Calculated properties

We ran ωB97M-V//PBE0-D3(BJ) on the gas-phase reaction Bi(hmds)3 → Bi(hmds)2 + hmds (hmds: bis(trimethylsilyl)amido) (remark: not checked against measurements) and found that its bond dissociation enthalpy at 298 K is 233.7 kJ/mol, its Gibbs energy of reaction at 298 K and 1 bar is 148 kJ/mol, its Gibbs energy of reaction at 500 K and 1 bar is 91 kJ/mol and its Gibbs energy of reaction at 700 K and 1 bar is 34 kJ/mol.
We ran PBE0-D3(BJ) on the gas-phase reaction Sc(OMe)3 → Sc(OMe)2 + OMe (remark: not checked against measurements) and found that its bond dissociation enthalpy at 298 K is 449.2 kJ/mol and its reaction entropy at 298 K and 1 bar is 145 J/(mol K).
We ran ωB97M-V//PBE0-D3(BJ) on the gas-phase reaction Rh(EtCp)(C2H4)2 → Rh(C2H4)2 + EtCp (remark: not checked against measurements; unsure, as CCSD(T) disagrees) and found that its bond dissociation enthalpy at 298 K is 325.4 kJ/mol, its Gibbs energy of reaction at 298 K and 1 bar is 262 kJ/mol, its Gibbs energy of reaction at 500 K and 1 bar is 219 kJ/mol and its Gibbs energy of reaction at 700 K and 1 bar is 176 kJ/mol.
When the gas-phase reaction GaH(NMe2)2 → GaH(NMe2) + NMe2 is calculated with ωB97M(2)//PBE0-D3(BJ) (remark: not checked against measurements), the bond dissociation enthalpy at 298 K is 320.7 kJ/mol.
When the gas-phase reaction GeH2Cl2 → GeHCl2 + H is calculated with r²SCAN-D4//PBE0-D3(BJ), the bond dissociation enthalpy at 298 K is 322.2 kJ/mol.
When the gas-phase reaction InMe2(StBu) → InMe2 + StBu is calculated with ωB97M(2)//PBE0-D3(BJ) (remark: not checked against measurements), the bond dissociation enthalpy at 298 K is 315.9 kJ/mol.
We ran r²SCAN-D4//PBE0-D3(BJ) on the gas-phase reaction Ge(NMe2)3 → Ge(NMe2)2 + NMe2 (remark: not checked against measurements) and found that its bond dissociation enthalpy at 298 K is 103.0 kJ/mol.
When the gas-phase reaction TaF3Cl2 → TaF2Cl2 + F is calculated with r²SCAN-D4//PBE0-D3(BJ), the bond dissociation enthalpy at 298 K is 561.5 kJ/mol.